Computed values

Crystal & Symmetry & System & Functional & Remark & Result \\
\hline
Ga2PAs & P-1 & - & PET-OMat-S (machine-learned potential) & - & volume 19 Å³ per atom \\
CsMnInCl6 & P312 & - & r2SCAN+rVV10 & - & largest spin moment on one atom 4.585 μB \\
Ti2RuSi2 & P4/mbm & (100)-oriented surface, d_slab = 6.1 Å & HSE06 & - & theoretical band gap 0.0 eV \\
K2MnH6 & Fm-3m & (110)-oriented surface, d_slab = 8.6 Å & r2SCAN+rVV10 & - & ionization potential 6.0 eV \\
LaAgSeTe & R-3m & (11-20)-oriented surface, d_slab = 7.1 Å & LDA & doubtful: it includes the strain energy of another functional's geometry & surface energy 0.5 J/m² \\
Bi2S2Se & Immm & (010)-oriented surface, d_slab = 5.5 Å & r2SCAN & - & theoretical band gap 1.6 eV \\
FeNi5 & Cmmm & (010)-oriented surface, d_slab = 10.4 Å & PBEsol & doubtful & spin polarisation near the Fermi level -69.21 % \\
2H-niobium disulphide & - & point defect Mn_Nb, site fraction 1/8 & TASK & - & density of states within about 0.4 eV of the Fermi level 0.539 states/eV per atom; spin polarisation near the Fermi level -9.29 %; net spin moment of the cell 1.694 μB; largest spin moment on one atom 3.252 μB \\
In2TiO3 & Pnma & (100)-oriented surface, d_slab = 17.9 Å & HLE17 & - & electron affinity 3.9 eV \\
kesterite Cu2ZnGeS4 & I-4 & Rh substituting for Cu (site 1 of 2), 1 in 10 & TASK & - & net spin moment of the cell 2 μB; largest spin moment on one atom 1.323 μB \\
Ba2CrNbO6 & Fm-3m & neutral Ba vacancy, 40-atom cell & r2SCAN & not the ground state & net spin moment of the cell 10 μB; largest spin moment on one atom 2.236 μB \\
V4PS8 & F-43m & neutral vanadium on the S site (4-fold site), 26-atom supercell, elemental reference states & MACE-MPA-0 (machine-learned potential) & - & formation energy 1.3 eV \\